Simulation summary

TiNiCo2 (P4/mmm) by PBEsol+DMFT -> largest long-lived d-shell local moment in the paramagnetic state 0.366 μB, largest instantaneous d-shell magnetic moment 1.617 μB, quasiparticle mass enhancement factor m*/mb 1.636
InFe5 (Cmmm) by r²SCAN -> net magnetization 2.25 μ_B/atom
AgCa2LiCl6 (R3), biaxial ε∥ = +2%, (0001) plane by PET-MAD-S 1.6 (machine-learned potential) -> volume per atom 25.0 Å3/atom
MnFePtNi5 (Amm2), +3% uniaxial strain along [100], other dimensions held by HSE -> net magnetization 1.44 μ_B/atom
Sc6TeO12 (R-3), at 8 GPa by GW (G0W0 from PBE) -> calculated direct gap Eg,dir 6.077 eV, optical transition energy (median) 10.61 eV
LaAs2O4I (P4/mmm) by MACE-MPA-0 (machine-learned potential) -> volume per atom 16.2 Å3/atom
FePt2Ni8 (C2/m) by GGA-PBEsol -> volume per atom 11.4 Å3/atom
EuCuBi (P63/mmc) by r²SCAN -> largest atomic spin magnetic moment 6.552 μB